Computed values

## InGaNAs (space group Pm, #6)
PBE results
shortest distance from In to its first shell of neighbours: 2.182 Å
longest distance from In to its first shell of neighbours: 2.486 Å

## In2O3 (space group C2/m, #12)
r²SCAN results
shortest distance from In to its first shell of neighbours: 2.063 Å
longest distance from In to its first shell of neighbours: 2.308 Å

## In3Ga4AlAs8 (space group Pm, #6)
PBE results
shortest distance from In to its first shell of neighbours: 2.623 Å
longest distance from In to its first shell of neighbours: 2.670 Å

## CuInTe2 (space group C2/m, #12)
PBE results
shortest distance from In to its first shell of neighbours: 3.068 Å
longest distance from In to its first shell of neighbours: 3.083 Å

## In5GaAs6 (space group Cm, #8)
PBE results
shortest distance from In to its first shell of neighbours: 2.648 Å
longest distance from In to its first shell of neighbours: 2.691 Å

## In2GeSiO7 (space group Cm, #8)
PBE results
shortest distance from In to its first shell of neighbours: 2.117 Å
longest distance from In to its first shell of neighbours: 2.296 Å

## InGaAl2N4 (space group Pm)
PBE results
shortest distance from In to its first shell of neighbours: 2.106 Å
longest distance from In to its first shell of neighbours: 2.171 Å

## In2Si2O7 (space group C2/m)
PBE results
shortest distance from In to its first shell of neighbours: 2.148 Å
longest distance from In to its first shell of neighbours: 2.282 Å